Calculated properties

The Ti<sub>Ga</sub> defect in beta-Ga<sub>2</sub>O<sub>3</sub> (Ga site with 6 O ligands, mean bond length 2.00 Å, net spin moment 0 μB when the charge is +1 and 1 μB when it is 0) was studied in HISS (remark: such values missed their lab check), where its vertical PL energy, conduction band electron captured by the defect at q = +1 equals 0.45 eV and its vertical photoionization energy for electron emission from charge state 0 equals 2.82 eV. The La<sub>Hf</sub>-Cu<sub>i</sub> associate in monoclinic HfO<sub>2</sub> (P2<sub>1</sub>/c, monoclinic) (total magnetic moment 0 μB for q = +2 and 1 μB for q = +1, metastable configuration at q = +1) was studied in HSE06 (remark: such energies were too low in their lab check), where its vertical PL energy, conduction band electron captured by the defect at q = +2 equals 3.63 eV. Within r²SCAN, the Pt<sub>Zr</sub> defect in m-ZrO<sub>2</sub> (total magnetic moment 0 μB for q = 0 and 1 μB for q = -1) (remark: one charge is never the lowest (negative U); the host also self-traps holes; such energies were too low in their lab check) is found to have a vertical photoluminescence energy for hole capture at charge -1 of 1.38 eV and a Franck-Condon photoionization energy for hole release from charge 0 of 3.88 eV. The Bi<sub>La</sub> defect in hexagonal La<sub>2</sub>O<sub>3</sub> (P-3m1, trigonal) (total magnetic moment 0 μB for q = 0 and 1 μB for q = -1, metastable configuration at q = 0) was studied in DD-r2SCAN (remark: one charge is never the lowest (negative U); the host also self-traps holes; such values missed their lab check), where its vertical photoluminescence energy for hole capture at charge -1 equals 2.96 eV. The Tc<sub>Si</sub> defect in alpha-quartz SiO<sub>2</sub> (P3<sub>2</sub>21, trigonal) (total magnetic moment 3 μB for q = 0 and 4 μB for q = -1) was studied in r²SCAN (remark: such energies were too low in their lab check), where its vertical PL energy, conduction band electron captured by the defect at q = 0 equals 0.88 eV, its vertical photoionization energy for electron emission from charge state -1 equals 3.84 eV, its vertical photoluminescence energy for hole capture at charge -1 equals 2.77 eV and its Franck-Condon photoionization energy for hole release from charge 0 equals 5.72 eV. The Si<sub>i</sub> defect in diamond cubic Si (Fd-3m, cubic) (total magnetic moment 1 μB for q = +1 and 0 μB for q = 0, metastable configuration at q = +1) was studied in DD-r2SCAN (remark: one charge is never the lowest (negative U); such values missed their lab check), where its vertical PL energy, conduction band electron captured by the defect at q = +1 equals 0.32 eV, its vertical photoionization energy for electron emission from charge state 0 equals 1.10 eV and its Franck-Condon photoionization energy for hole release from charge +1 equals 0.83 eV. Within HSE06, the C<sub>Al</sub> defect in sapphire (Al<sub>2</sub>O<sub>3</sub>) (total magnetic moment 0 μB for q = -1 and 1 μB for q = -2, metastable configuration at q = -1) (remark: it has rearranged away from the named sites; one charge is never the lowest (negative U); such energies were too low in their lab check) is found to have a vertical PL energy, conduction band electron captured by the defect at q = -1 of 0.30 eV, a vertical photoionization energy for electron emission from charge state -2 of 5.14 eV, a vertical photoluminescence energy for hole capture at charge -2 of 2.98 eV and a Franck-Condon photoionization energy for hole release from charge -1 of 7.82 eV. The Sn<sub>Y</sub> defect in bixbyite Y<sub>2</sub>O<sub>3</sub> (Y site with 6 O ligands, mean bond length 2.28 Å, net spin moment 1 μB when the charge is -2 and 0 μB when it is -3) was studied in r²SCAN (remark: one charge is never the lowest (negative U); the host also self-traps holes; such energies were too low in their lab check), where its vertical photoluminescence energy for hole capture at charge -3 equals 3.72 eV. The Mg<sub>Al</sub>-V<sub>Al</sub> associate in wurtzite AlN (P6<sub>3</sub>mc, hexagonal) (total magnetic moment 2 μB for q = -2 and 1 μB for q = -3) was studied in r²SCAN (remark: the pair isn't bound at some charges; such energies were too low in their lab check), where its vertical PL energy, conduction band electron captured by the defect at q = -2 equals 1.88 eV, its vertical photoionization energy for electron emission from charge state -3 equals 3.02 eV, its vertical photoluminescence energy for hole capture at charge -3 equals 1.89 eV and its Franck-Condon photoionization energy for hole release from charge -2 equals 3.02 eV. The Rh<sub>Si</sub> defect in 3C-SiC (F-43m, cubic) (total magnetic moment 0 μB for q = +1 and 1 μB for q = 0) was studied in r²SCAN (remark: such energies were too low in their lab check), where its vertical PL energy, conduction band electron captured by the defect at q = +1 equals 0.09 eV, its vertical photoionization energy for electron emission from charge state 0 equals 0.62 eV, its vertical photoluminescence energy for hole capture at charge 0 equals 1.10 eV and its Franck-Condon photoionization energy for hole release from charge +1 equals 1.63 eV.